With a mean-field microkinetic model on rev-vdW-DF2 (worse than guessing on published processes), we obtain for thermal ALD of RhSi on silicon-terminated RhSi(011) (MnP structure type, b < a < c) with [RhCl(PF3)2]2 as the precursor followed by Si3H8 as the co-reactant (doses: 10 Pa for 2 s then 100 Pa for 10 s, with 5 s purges) (remark: this model missed its lab check; growth from the precursor alone may be false; some by-products' volatility is assumed; saturation is unsure, as dense layers rebuild the surface; the precursor may go on decomposing, so the real window may end far lower; the film may be impure; the window has gaps; a dose's limit may be the assumed depth at some temperatures) a lower bound of the atomic layer deposition temperature window, scanned over 50–400 °C of 225 °C and a top of the ALD temperature window over a 50 to 400 °C sweep of 375 °C.

With r²SCAN, we obtain for the Ti_{Zr}-O_{i} associate in m-ZrO2 (charge 0, C1 symmetry, atom: the defect's O, with 1 O and 3 Zr as neighbours) (remark: the structure may be metastable in r2SCAN) an on-site force constant along the stiffest axis (all other atoms fixed) of 26.6 eV/Å², an intermediate principal value of the onsite force-constant tensor Φii (all other atoms clamped) of 13.6 eV/Å² and an on-site force constant along the softest direction (all other atoms fixed) of 8.62 eV/Å².

Calculations on V_O in an Mo(110)/a-Al2O3/Mo(110) stack with 6.2 extra O atoms per nm² (in the a-Al2O3 dielectric, 9.6 Å from the terminating plane of the electrode at interface 2, first shell of 3 Al, density per area 8.9×10¹³ cm⁻²) with r²SCAN (remark: one site in one model; unstable Bader basins) yield a number of electrons transferred from the defect to the electrode (Bader) of -0.05.

With rev-vdW-DF2 with spin-orbit coupling, we obtain for a 5-layer stack of MoS2 in AbA BcB CaC AbA BaB stacking (stacking sequence read from the bottom up, capital letters denote anions) (remark: not checked against measurements) a vacuum-aligned VBM at Γ (upper-side vacuum) of -5.575 eV, a fraction of the VBM state localized on layer 1 from the bottom of 1 %, a fraction of the VBM state localized on layer 2 from the bottom of 10 %, a fraction of the VBM state localized on layer 3 from the bottom of 35 %, a fraction of the VBM state localized on layer 4 from the bottom of 43 % and a fraction of the VBM state localized on layer 5 from the bottom of 11 %.

Calculations on the gas-phase reaction Ge(NMe2)2 → Ge(NMe2) + NMe2 with PBE0-D3(BJ) yield a Ge-N bond length to the leaving ligand in the reactant of 1.842 Å, a total Mayer-Wiberg bond order to the leaving ligand of 1.06, a relaxed force constant of the breaking bond of 324 N/m, a Bader charge of the leaving ligand in the reactant of -0.53 e and a De to unrelaxed fragments of 291 kJ/mol.

Calculations on an In atom (bonded to 5 O; 2.52 Å from the defect) at an O vacancy holding two H (charge +2; as one H on metal and a hydroxyl; the missing O was bonded to 3 In and 1 Ga; nearest metals Ga at 1.8 Å, In at 2.3 Å, In at 2.5 Å, In at 2.5 Å and Ga at 3.6 Å) in amorphous In-Ga-Zn oxide (In:Ga:Zn = 2:1:2) with LAK on r2SCAN geometries (remark: such values missed their lab check, which had only other elements; a learned potential made the glass) yield a ¹¹⁵In quadrupolar coupling constant C_Q of -266 MHz.

Calculations on nonpolar layered hexagonal Al0.75Sc0.25N in which the layers are held flat, beryllium substitutes for 18.8% of the cations and 6.25% of the nitrogen sites are left empty to compensate (zero external stress, random alloy modelled by one Al27Sc12Be9N45 SQS) with r²SCAN (remark: not checked against measurements) yield a relative energy (wurtzite phase = 0) of 87.5 meV per formula unit.

With r2SCAN+rVV10, we obtain for Sc-doped tetragonal (P42/nmc) ZrO2 with Sc on 6.25% of cation sites and compensating vacancies on 1.56% of O sites (0% biaxial strain relative to the polar phase's (111) plane, lowest-energy orientation for this phase, one Zr30Sc2O63 SQS cell) an effective coordination number of Sc of 6.0, a d_mean(Sc), bond length of 2.139 Å, an effective coordination number of Zr of 6.7, a d_mean(Zr), bond length of 2.157 Å, an effective coordination number of O of 3.4 and a d_mean(O), bond length of 2.156 Å.